Within DD-PBE0 on HSE06 geometries, a monovacancy neighboring sulfur at a substitutional site (VGe–SGe) in germanium (Ge) (at the measured lattice, charge -1, spin 1/2, about Cs symmetry, nucleus: Ge with 4 Ge at 2.45 to 2.46 Å, 4.33 Å from the atom with the most spin, mean of 2 alike) (remark: probably depends on the cell's size; sensitive to the k-mesh; the isotropic part lacks core polarization) is found to have an isotropic ⁷³Ge hyperfine coupling a of -3.68 MHz and an axial ⁷³Ge hyperfine coupling b (A∥ = a + 2b) of -0.98 MHz.